1L WSSe (Se-W-S, Se side down) on 1L MoSe2 in the AbA BcB configuration, sites labeled bottom to top, uppercase for anions and lowercase for cations, strained to the same lattice parameter; rev-vdW-DF2 (remark: not checked against measurements; sensitive to the choice of valence shells); interlayer distance between facing atomic planes 3.203 Å
wurtzite BeO [P63mc], vacancy of O next to interstitial H, charge -1, atom: Be with 4 O at 1.60 to 1.65 Å, 3.1 Å from the defect; PBEsol ΔSCF on r2SCAN geometries (remark: such values missed their lab check, which had only other elements); Be 1s BE shift vs. pristine crystal -0.75 eV
gaseous HfF4(CO), name: carbonyltetrafluorohafnium; ωB97M-V without VV10//ωB97X-D3(BJ); electric dipole moment 2.49 D
electron-attachment-induced NO loss from gas-phase Co(CO)2(NO)(PH3) giving Co(CO)2(PH3)⁻; B2GP-PLYP-D3(BJ)//ωB97X-D3(BJ) (remark: not checked against measurements; the double hybrid and the other functionals disagree); thermochemical threshold at 0 K -2.46 eV
amorphous Al2O3 bearing 7.2 OH groups per square nanometer, C atom (bonded to 3 H and B; C-B 1.62 Å; one of 2 alike) of intact adsorbed BMe3, at a coverage of 0.90/nm²; HSE06 ΔSCF on r2SCAN+rVV10 geometries (remark: not checked against measurements; one small patch, and a learned potential made the glass; the surface is metastable, as it has a lower form); core-level C 1s binding-energy shift (relative to C bonded to 3 H and B in gaseous BMe3) -1.65 eV
the gas-phase abstraction SiCl4 + CH3 → SiCl3 + CH3Cl; transition-state theory with Eckart tunneling on ωB97M-V//ωB97X-D3(BJ); log10 of the reaction efficiency k/k_coll at 100 °C in the high-pressure limit -21.5; log10 of the reaction efficiency k/k_coll at 200 °C in the high-pressure limit -17.6; log10 of the reaction efficiency k/k_coll at 300 °C in the high-pressure limit -15.0; log10 of the reaction efficiency k/k_coll at 400 °C in the high-pressure limit -13.3
reaction Ni(CH2CHCH2)(Cp)* + H* → Ni(CH2CHCH2)* + CpH* on Si-terminated NiSi2(111); optB88-vdW//rev-vdW-DF2 (remark: this method puts whole depositions too far uphill); ΔE of reaction with adsorbates at infinite separation -1.51 eV
ScNiAl2 [Cmcm, orthorhombic], J ∥ [001] on (100), single crystal, Fuchs-Sondheimer-type diffuse surfaces with p = 0; r2SCAN + a Boltzmann size-effect model (remark: not checked against measurements; its bulk resistivity comes from a calculation that missed its lab check); ρ_film (5 nm, 295 K) 55.3 μΩ-cm; ρ_film (10 nm, 295 K) 41.1 μΩ-cm; ρ_film (20 nm, 295 K) 33.0 μΩ-cm
gas-phase dissociative ionization e⁻ + MgEtCl → MgCl + C2H5⁺ + 2 e⁻; r2SCAN-D4//ωB97X-D3(BJ) (remark: not checked against measurements); thermochemical threshold at 0 K 10.39 eV
sinoite (disilicon dinitride oxide), silicon–nitrogen divacancy (v(Si)–v(N)), charge 0, spin 1/2, about C1 symmetry, nucleus: N with 2 Si at 1.71 to 1.72 Å, with the most spin; HSE06; ¹⁴N principal hyperfine coupling constant (smallest in magnitude) -14.3 MHz; ¹⁴N HFC principal value Aii (second largest in magnitude) -15.0 MHz; principal ¹⁴N hyperfine coupling constant of largest magnitude 103 MHz; core spin-polarisation contribution to the ¹⁴N Fermi contact term -38.7 MHz
a free-standing (110) film of 10 cation layers cut from rock salt (Fm-3m) MgO, 2×2 cell, with 5 H2O taken up on each face per 50 Å² cell; one-shot HSE06 on r2SCAN+rVV10 orbitals and geometries (remark: not checked against measurements); energy relative to the bulk rock salt (Fm-3m) phase and free H2O at 0 K -74.5 meV per cation
the second intermediate in the aqueous cleavage of the Si-Si bond of Si(OSiH3)(SiH3)(OH)-SiH3 (a cluster model of silicon with oxygen) by HF2⁻, 3 further explicit waters, etchant at 1 mol/L, associative path; at this point: with the bond broken and a new group on the center; ωB97M-V/SMD//B3LYP-D4; central Si atomic charge (IAO) 1.58 e; IAO charge q(Si) of the leaving atom -0.21 e; Wiberg bond index of the newly formed Si–F bond 0.60
amorphous TiO2 surface bearing 4.1 OH groups per nm², reaction MoCl5 → MoCl4* + Cl* at a full inhibitor layer of aniline (bound by aniline + OH* → C6H6N* + H2O; 2.7 per nm²), less one molecule per cell,, in-plane cell area 1.46 nm²; optB88-vdW//r2SCAN+rVV10 (remark: not checked against measurements; one patch of a glass that a learned potential made); apparent barrier (transition state vs. separated reactants) -0.78 eV; ETS − EIS, with the adsorbed state as initial state (IS) 1.04 eV; ΔETS = ETS(with inhibitor) − ETS(without inhibitor), best site on each surface 0.51 eV; energy change of reaction from isolated reactants to adsorbed products -1.42 eV
gas-phase formation of the bare Al⁺ ion via e⁻ + Al(PH3) → Al⁺ + PH3 + 2e⁻; ωB97M-V//ωB97X-D3(BJ) (remark: not checked against measurements); thermochemical threshold at 0 K 5.89 eV
surface decomposition of MoO2I2* to MoOI2* + O* on the Si termination of Mo3Si(110); rev-vdW-DF2 (remark: this method missed its lab check; it probably has a faster way to split); reaction barrier measured from the adsorbed reactant 0.73 eV; transition-state energy referenced to the vapor-phase reactant -3.20 eV
bare Rh(111), surface Rh atom (bonded to 9 Rh, and to Cl and Al of the adsorbate; 0.1 Å above the adsorbate-free surface's top heavy atom; one of 2 alike) beside reacted AlCl3 (split into AlCl2 (on Rh) and Cl (on Rh)), coverage 1.01 per nm²; PBEsol ΔSCF on r2SCAN+rVV10 geometries (remark: its lab check passed, but had no case like this; other products may be lower); EB(Rh 3d5/2) (EF = 0, calibrated to one experimental line) 306.87 eV; rhodium 3d5/2 core-electron binding energy shift (ΔCEBE) from the same level in the substrate -0.34 eV
the gas-phase dissociative ionization e⁻ + GaMe(NH2)2 → Ga(NH2)2⁺ + CH3 + 2 e⁻; CCSD(T)//ωB97X-D3(BJ) (remark: not checked against measurements); thermochemical threshold at 0 K 10.04 eV
ScN cluster model Sc(OH)2(H2O)-NHSc(OH)2(H2O) in the intermediate state of its Sc–N bond-breaking reaction with F⁻ in water, 3 further explicit waters, etchant at 1 mol/L, a path on which the metal first binds the new group; at this point: with the bond whole and a new group other than water on the metal; B3LYP-D4/C-PCM; Sc(central)–N(leaving) bond length 2.278 Å; scandium–fluorine distance in the new bond 1.992 Å; new bond–leaving group bond angle 171 deg
β-silicon nitride, interstitial gold (Au(i)), spin-polarized, total moment 1 μB at charge state 0 and 0 μB at charge state -1; HSE06 + one-dimensional multiphonon theory (remark: other routes probably dominate; such values missed their lab check badly, and real capture can be far faster); hole capture cross-section σp at room temperature via direct multiphonon emission, defect charge q = -1 before capture 1.4e-24 cm²; hole capture cross-section σp at 450 K via direct multiphonon emission, defect charge q = -1 before capture 5.5e-24 cm²; nonradiative hole capture coefficient at room temperature, direct multiphonon emission, for a centre initially in charge state -1 1.6e-17 cm³/s; Ea of the hole-capture cross-section σp(T) around 300 K (initial charge state q = -1) 0.06 eV
otherwise H-covered Si(001)-2×1, reaction CH3* + H* → CH4(g) (recombinative desorption) at the two atoms of one dimer (Si-CH3 and Si-H), 2.36 nm² cell; transition-state theory on HSE06-D3(BJ)//r2SCAN+rVV10 with a ωB97M-V cluster correction (remark: r2SCAN+rVV10 missed its lab check on barriers); log10 k (k in s⁻¹) at 400 °C -9.7; log10 k (k in s⁻¹) at 600 °C -4.4; log10 k (k in s⁻¹) at 800 °C -1.0; log10 k (k in s⁻¹) at 1000 °C 1.3
aqueous cleavage of the Si-O bond of Si(OH)2-O in the ring Si(OH)2O(Si(OH)2O)3 (a cluster model of SiO2) by HF, associative attack at 1 molar etchant, with 3 more water molecules included explicitly; ωB97M-V/SMD//B3LYP-D4 (remark: this method missed its lab check); electronic energy of the reactant complex relative to the isolated reactants -59.5 kJ mol⁻¹; electronic energy ΔE of transition state 1 (hydrogen transfer and Si–F bond formation) referenced to the free reactants -18.6 kJ mol⁻¹; electronic energy of formation of the first intermediate (adduct) from the isolated reactants -62.4 kJ mol⁻¹; TS2 electronic energy (H transfer, vs. free reactants) -35.5 kJ mol⁻¹; ΔEel(separated reactants → adduct IM2) -41.0 kJ mol⁻¹; ΔE(TS3, H transfer) relative to isolated reactants -34.0 kJ mol⁻¹
Cl-covered Si(001)-2×1, reaction Sn (second layer) + Si (top layer) → Sn (top layer) + Si (second layer) (direct exchange between the top two layers; the two bonded atoms swap places directly, with no adatom or vacancy to help), 2.36 nm² cell; transition-state theory on rev-vdW-DF2//r2SCAN+rVV10 (remark: not checked against measurements); log10 k (k in s⁻¹) at 400 °C -6.4; log10 k (k in s⁻¹) at 600 °C -1.8; log10 k (k in s⁻¹) at 800 °C 1.0; log10 k (k in s⁻¹) at 1000 °C 2.9
non-crystalline In–Ga–Zn oxide with [In]:[Ga]:[Zn] = 10:1:1, O atom (bonded to 2 In and 1 Zn; 3.39 Å from the defect) at an O vacancy (charge 0; the missing O was bonded to 2 In and 1 Ga; nearest metals In at 1.7 Å, In at 1.8 Å, Ga at 2.2 Å, In at 3.6 Å and Zn at 3.8 Å); LAK on r2SCAN geometries (remark: such values missed their lab check; a learned potential made the glass; it may ionize in a larger cell); ¹⁷O QCC (C_Q) 5.01 MHz
fluorine substituting for oxygen in amorphous InGaZnO4 generated with a cooling rate of 270 K/ps, O site, host d(O–Zn) = 1.89, 1.95, 2.10 Å and d(O–In) = 2.17 Å, EF = E_CBM, μ = ½E(F2) and ½E(O2); HISS (remark: a learned potential made the glass; not checked against measurements; one site in one model); energy required to form the defect in charge state +1 -0.26 eV
I⁻ formation from gas-phase ZnFI⁻ by neutral loss of ZnF; ωB97M-V//ωB97X-D3(BJ) (remark: not checked against measurements); energy of dissociation at 0 K 1.41 eV
cubic SrTiO3 [Pm-3m], Hf on Sr's site; DD-RSH-CAM; shortest Hf–O separation, defect charge +2 2.02 Å; off-center distance of the Hf dopant, charge state +2 0.78 Å; shortest Hf–O separation, defect charge +1 2.02 Å; off-center distance of the Hf dopant, charge state +1 0.79 Å
fluorite-type cobalt disilicide [Fm-3m, cubic], indium substitutional on silicon (In(Si)); RPBE (remark: not checked against measurements); diagonal component of the isotropic elastic dipole tensor, P11 = P22 = P33 (positive for lattice expansion) 12.3 eV
symmetric tilt grain boundary in hcp Ru with tilt axis [1-210] and grain boundary plane (10-19); r2SCAN; d_min(Ru-Ru) 2.44 Å
polar orthorhombic (Pca21) HfO2 with Si on 9.38% of the cation sites, stress-free, one quasi-random Hf29Si3O64 cell, uniform polarization reversal through the tetragonal structure; r2SCAN+rVV10 (remark: not checked against measurements; the polar phase is strongly distorted; the tetragonal structure is distorted; the reversed state isn't stable); barrier height to the tetragonal (t) phase 3.3 meV per formula unit
amorphous Ga-Zn oxide (Ga:Zn = 2:1), Ga atom (neighbours O at 1.84, 1.85 and 1.97 Å; nearest metal Zn at 2.80 Å; 2.26 Å from the defect) with the most spin in its sphere at an O vacancy (charge +1; the missing O was bonded to 2 Ga and 2 Zn; nearest metals Ga at 2.2 Å, Ga at 2.3 Å, Zn at 2.4 Å, Zn at 2.6 Å and Ga at 3.5 Å); r2SCAN (remark: not checked against measurements; a learned potential made the glass; this method's Ga and In couplings were 30 to 70% too small in two measured radicals; the isotropic part lacks core polarization; this form is never the stable one in HSE06); ⁶⁹Ga isotropic HFC constant 2164 MHz; principal value of A(⁶⁹Ga) with the smallest magnitude 2094 MHz; ⁶⁹Ga hyperfine coupling Ayy (intermediate-magnitude principal value) 2099 MHz; ⁶⁹Ga hyperfine principal value (largest in magnitude) 2299 MHz
gas-phase reaction HfCl3(NHEt) → HfCl3(NH2) + C2H4; PBE0-D3(BJ) (remark: not checked against measurements); one-step activation enthalpy at 298 K 303.6 kJ mol⁻¹; entropy of activation at 298 K and 1 bar (one step) 2 J/(mol K)
brookite TiO2 with 1 Te for Ti in 8 formula units, stress-free, space group P1; r2SCAN+rVV10 (remark: not checked against measurements; the brookite cell's phonons weren't tested); average length of the bonds to titanium 1.950 Å; effective co-ordination number of titanium 5.8; average length of the bonds to tellurium 2.064 Å; effective co-ordination number of tellurium 5.3